α-SiO₂ (cristobalite) (101) functionalized with 4.9 NH₂ groups per nm², etch step (*O)3Si(NH2) + HF(g) → (*O)3SiF + NH3(g) (HF replacing NH2), computational cell spanning 1.63 nm² in the surface plane by r2SCAN+rVV10 (remark: the surface is metastable, as it has a lower form) → ZPE(TS) − ZPE(adsorbed reactant) -0.03 eV, zero-point vibrational energy (ZPVE) contribution to the transition state energy relative to isolated reactants 0.07 eV, ZPE correction to E_ads (before reaction) 0.1 eV, zero-point vibrational energy (ZPVE) correction to the reaction energy, with reactants and products at infinite separation 0.04 eV